HSE06 run on Hf0.5Zr0.5O2 on SiO2 (both amorphous), O atom (bonded to 2 Zr at 2.05 to 2.15 Å and 1 Hf at 2.21 Å; 1.5 Å from the defect's centre; 3.2 Å into the amorphous Hf0.5Zr0.5O2 from the interface) at an O vacancy (charge +2; 2.7 Å into the amorphous Hf0.5Zr0.5O2 from the interface) in a stack (remark: one small model of the interface; includes a wider rearrangement of the stack; atoms move off their sites) finished: intrinsic-atomic-orbital (IAO) charge of O (ground state) = -0.82 e
rev-vdW-DF2 run on a bilayer of MoSSe (Se-Mo-S from the bottom) on MoSSe (S-Mo-Se from the bottom) sliding from AbA BcB to AbA CaC stacking, under a vertical pressure of 2 GPa, sites lettered from the bottom, anions in capitals (remark: not checked against measurements; sensitive to the choice of valence shells) finished: energy of a shear domain wall (Frenkel-Kontorova model) = 1.201 eV/nm, energy of a tensile domain wall (Frenkel-Kontorova model) = 1.927 eV/nm, width of a tensile domain wall (Frenkel-Kontorova model) = 4.73 nm
rev-vdW-DF2 run on NbI5* dissociation into NbI4* and I* on Si-terminated NbSi2(10-12) with 9.8 preadsorbed H atoms per nm², 1.53 nm² surface supercell (remark: this method missed its lab check on clean surfaces' barriers; the surface itself rearranges; the layer rearranges into a higher form than its reference, and a lower one may exist; any barrier to entering the layer is left out) finished: energy of the transition state relative to the gas-phase reactant = -2.14 eV
harmonic transition-state theory on RPBE//rev-vdW-DF2 run on reaction IrCp(CO)2* → Ir(cyclo[CCHCHCHCH])(CO)2* + H* on Ir(111) precovered with 5.0 O per nm², 1.61 nm² surface supercell (remark: may be too fast, as any rise to the separated fragments isn't counted) finished: log10 of the reaction probability per collision from the gas (300 °C, if the layer doesn't block it) = -6.2